Calculated properties

formula; system; functional; remark; result
amorphous In-Ga-Zn oxide (In:Ga:Zn = 1:1:4); "O atom (bonded to 2 In and 1 Zn; 3.00 Å from the defect) at an O vacancy (charge +2; the missing O was bonded to 1 In and 3 Zn; nearest metals In at 2.0 Å, Zn at 2.4 Å, Zn at 2.4 Å, Zn at 2.5 Å and Zn at 3.1 Å)"; DFT-r2SCAN; "such values missed their lab check; a learned potential made the glass"; "quadrupole coupling C_Q of ¹⁷O 6.15 MHz; field-gradient asymmetry η 0.59"
amorphous InGaZnO4 of low density (5.24 g/cm³); "O atom (bonded to 2 Ga and 2 Zn; 2.86 Å from the defect) at an O vacancy holding two H (charge +2; as one H on metal and a hydroxyl; the missing O was bonded to 2 Ga and 1 Zn; nearest metals Ga at 1.8 Å, Zn at 2.0 Å, Ga at 2.7 Å, Zn at 3.1 Å and Zn at 3.6 Å)"; LAK on r2SCAN geometries; "such values missed their lab check; a learned potential made the glass"; quadrupole coupling C_Q of ¹⁷O 1.70 MHz
amorphous In-Ga-Zn-O (In:Ga:Zn = 1:1:2); "O atom (bonded to 1 In, 1 Ga and 1 Zn; to 1 In, 1 Ga and 2 Zn without the defect; 2.82 Å from the defect) at an O vacancy (charge +2; the missing O was bonded to 2 In and 2 Zn; nearest metals Zn at 1.7 Å, In at 2.6 Å, Ga at 3.0 Å, Zn at 3.1 Å and Zn at 3.2 Å)"; LAK on r2SCAN geometries; "such values missed their lab check; a learned potential made the glass; includes a lasting rearrangement of the glass"; quadrupole coupling C_Q of ¹⁷O 2.99 MHz
amorphous oxide of In and Ga in the atomic ratio 3:1; "O atom (bonded to 4 In; 3.78 Å from the defect) at an O vacancy (charge +2; the missing O was bonded to 2 In and 1 Ga; nearest metals In at 2.1 Å, Ga at 2.4 Å, In at 2.8 Å, In at 3.1 Å and In at 3.5 Å)"; DFT-r2SCAN; "such values missed their lab check; a learned potential made the glass; includes a lasting rearrangement of the glass"; "quadrupole coupling C_Q of ¹⁷O -2.98 MHz; field-gradient asymmetry η 0.72"
amorphous In-Ga-Zn-O (In:Ga:Zn = 1:3:6); "O atom (bonded to 1 Ga and 3 Zn; 3.86 Å from the defect) at an O vacancy holding one H (charge -1; as H on metal; the missing O was bonded to 1 In, 1 Ga and 1 Zn; nearest metals Ga at 2.1 Å, Zn at 2.3 Å, Zn at 3.1 Å, In at 3.4 Å and Zn at 3.5 Å)"; DFT-r2SCAN; "such values missed their lab check; a learned potential made the glass; it may ionize in a larger cell; metals trap two of the electrons, and in HSE06 such forms are almost never as stable as charge +1"; "quadrupole coupling C_Q of ¹⁷O -0.87 MHz; field-gradient asymmetry η 0.79"
Ga2O3 (amorphous); O atom (bonded to 3 Ga at 1.85 to 2.09 Å), pristine structure from quench run 1; LAK on r2SCAN geometries; "such values missed their lab check; a learned potential made the glass"; quadrupole coupling C_Q of ¹⁷O 4.71 MHz
amorphous In-Ga-Zn-O (In:Ga:Zn = 2:1:1); "O atom (bonded to 2 Ga and 2 Zn; 2.38 Å from the defect) at an O vacancy (charge 0; the missing O was bonded to 2 In, 1 Ga and 1 Zn; nearest metals Ga at 1.7 Å, In at 2.0 Å, In at 2.2 Å, Zn at 2.2 Å and Zn at 3.1 Å)"; LAK on r2SCAN geometries; "such values missed their lab check; a learned potential made the glass; it may ionize in a larger cell"; quadrupole coupling C_Q of ¹⁷O 2.34 MHz
amorphous oxide of In and Ga in the atomic ratio 1:5; O atom (bonded to 3 Ga at 1.86 to 1.93 Å) (the lower in coupling of 2 such), pristine structure from quench run 1; r2SCAN with semicore states; "such values missed their lab check; a learned potential made the glass"; quadrupole coupling C_Q of ¹⁷O 5.53 MHz
amorphous In-Ga-Zn oxide (In:Ga:Zn = 2:3:1); "O atom (bonded to 1 In, 1 Ga and 1 Zn; 2.90 Å from the defect) at an O vacancy holding one H (charge -1; as H on metal; the missing O was bonded to 1 In and 2 Ga; nearest metals Ga at 1.8 Å, Ga at 1.8 Å, In at 2.1 Å, Ga at 3.6 Å and Ga at 3.6 Å)"; DFT-r2SCAN; "such values missed their lab check; a learned potential made the glass; it may ionize in a larger cell; metals trap two of the electrons, and in HSE06 such forms are almost never as stable as charge +1"; "quadrupole coupling C_Q of ¹⁷O 3.73 MHz; field-gradient asymmetry η 0.58"
amorphous In-Ga-Zn-O (In:Ga:Zn = 2:2:1); O atom (bonded to 2 In and 1 Ga at 1.85 to 2.14 Å), pristine structure from quench run 7; HSE06 on r2SCAN geometries; "such values missed their lab check; a learned potential made the glass"; quadrupole coupling C_Q of ¹⁷O 6.49 MHz
amorphous oxide of In and Zn in the atomic ratio 1:1; "O atom (bonded to 3 In; 2.10 Å from the defect) at an O vacancy (charge +2; the missing O was bonded to 3 In and 1 Zn; nearest metals In at 2.1 Å, Zn at 2.5 Å, In at 2.6 Å, In at 2.6 Å and In at 3.5 Å)"; LAK on r2SCAN geometries; "such values missed their lab check; a learned potential made the glass; includes a lasting rearrangement of the glass"; quadrupole coupling C_Q of ¹⁷O 4.32 MHz
amorphous In-Ga-Zn-O (In:Ga:Zn = 4:2:3); O atom (bonded to 1 In, 1 Ga and 1 Zn at 1.80 to 2.12 Å), pristine structure from quench run 6; HSE06 on r2SCAN geometries; "such values missed their lab check; a learned potential made the glass"; quadrupole coupling C_Q of ¹⁷O 4.01 MHz
amorphous In-Ga-Zn-O (In:Ga:Zn = 5:1:3); "O atom (bonded to 3 In; 2.22 Å from the defect) at an O vacancy (charge +2; the missing O was bonded to 4 In; nearest metals In at 2.2 Å, In at 2.4 Å, In at 2.4 Å, In at 2.4 Å and Zn at 3.6 Å)"; DFT-r2SCAN; "such values missed their lab check; a learned potential made the glass"; "quadrupole coupling C_Q of ¹⁷O 5.73 MHz; field-gradient asymmetry η 0.41"